{"formula": "monoclinic Ga2O3", "case": "F–N complex (F_{O}–N_{O}), in its lowest form at each charge", "xc": "HSE06 hybrid DFT", "remark": "its two charges lie on unlike sites or axes; not checked against measurements", "transition level above valence band (+1/0) [eV]": 1.81, "pressure coefficient of the transition level's height above the valence band (+1/0) [meV/GPa]": 4, "pressure coefficient of the transition level's depth below the conduction band (+1/0) [meV/GPa]": 42}
{"formula": "AlSb", "sg": "F-43m", "case": "interstitial Si", "xc": "r2SCAN+rVV10 with HSE06 band edges", "remark": "a lower state may be missing; spin-orbit coupling matters here, and is left out; a charge may not be stable", "transition level above valence band (0/-2) [eV]": 1.49, "transition level below conduction band (0/-2) [eV]": 0.26}
{"formula": "fluorite CeO₂", "case": "Ge-on-Ce substitution", "xc": "r2SCAN with HSE06 band edges", "remark": "r2SCAN misplaces the host's 4f levels; the host's gap may be too narrow; the carriers probably lie mostly on the host's atoms", "transition level above valence band (+4/+3) [eV]": 0.59, "transition level below conduction band (+4/+3) [eV]": 3.04, "transition level above valence band (+3/+2) [eV]": 0.84, "transition level below conduction band (+3/+2) [eV]": 2.79, "transition level above valence band (+2/0) [eV]": 1.23, "transition level below conduction band (+2/0) [eV]": 2.40}
{"formula": "3C-SiC", "sg": "F-43m", "case": "Ga substitutional on Si (Ga_{Si}), in its lowest form at each charge", "expt.": "SiC (3C, F-43m): defect level above the valence band 343 meV (single crystal, for Ga, acceptor, cubic site, photoluminescence)", "xc": "r2SCAN meta-GGA", "remark": "not checked against measurements", "transition level above valence band (0/-1) [eV]": 0.14, "pressure coefficient of the transition level's height above the valence band (0/-1) [meV/GPa]": 1, "pressure coefficient of the transition level's depth below the conduction band (0/-1) [meV/GPa]": -4}
{"formula": "α-Al2O3", "sg": "R-3c", "case": "interstitial K atom (K_{i})", "xc": "r2SCAN with HSE06 band edges + a polaron self-interaction correction", "remark": "a lower state may be missing; the host's gap may be too narrow", "transition level above valence band (+1/0) [eV]": 6.55, "transition level below conduction band (+1/0) [eV]": 1.56}
{"formula": "zinc-blende GeSi", "case": "Li substitutional on Ge (Li_{Ge})", "xc": "r2SCAN with HSE06 band edges", "remark": "not converged with the cell's size; a charge may not be stable", "transition level above valence band (-1/-2) [eV]": 0.85, "transition level below conduction band (-1/-2) [eV]": 0.25}
{"formula": "ferroelectric orthorhombic ZrO2", "case": "Ru substitutional on Zr (Ru_{Zr})", "xc": "r2SCAN with HSE06 band edges", "remark": "less sure for a partly filled d or f shell; the host's gap may be too narrow", "transition level above valence band (+2/+1) [eV]": 0.96, "transition level below conduction band (+2/+1) [eV]": 4.53, "transition level above valence band (+1/0) [eV]": 2.21, "transition level below conduction band (+1/0) [eV]": 3.29, "transition level above valence band (0/-1) [eV]": 2.86, "transition level below conduction band (0/-1) [eV]": 2.63}
{"formula": "HfZrO4", "sg": "P-1", "case": "B substitutional on Zr (B_{Zr}), an ordered alloy", "xc": "DD-RSH-CAM", "remark": "this method missed its lab check", "transition level above valence band (+3/0) [eV]": 1.70, "transition level below conduction band (+3/0) [eV]": 4.82, "transition level above valence band (0/-1) [eV]": 1.74, "transition level below conduction band (0/-1) [eV]": 4.78}